Computed values

| crystal | space group | system | functional | remark | distance from the vacant site to N (the 4 nearest N) [Å] |
|---|---|---|---|---|---|
| BN | F-43m, no. 216 | V_B, q = -3 | r²SCAN | a lower structure may have been missed; this charge state may not be the stable one | 1.70 |